Calculated properties

Task: estimate the PET-OMat-S (machine-learned potential) result for Hf₄Ta₃WSi₄ in I4̄2m, no. 121 (remark: doubtful: the cell and its end members may not have kept one structure).
Answer: energy of mixing from HfTaSi and HfWSi in the P4/nmm structure -13.43 meV/atom

Task: estimate the PET-OMat-S (machine-learned potential) result for Hf₂TaWSi₂ in P4̄m2, no. 115 (remark: doubtful: the cell and its end members may not have kept one structure).
Answer: energy of mixing from HfTaSi and HfWSi in the P4/nmm structure -22.06 meV/atom